the reaction HCOOH* → CHOH* + O* on Ru(0001) precovered with 1.3 (EtCp) per nm² (1.59 nm² cell) was studied in harmonic transition-state theory on r2SCAN+rVV10//rev-vdW-DF2 (remark: the same calculation in rev-vdW-DF2 missed its lab check on clean surfaces' barriers; an adsorbed state may be short-lived), where its log10 of the site-normalized backward rate constant in s⁻¹ at unit coverages, 300 °C equals 1.6.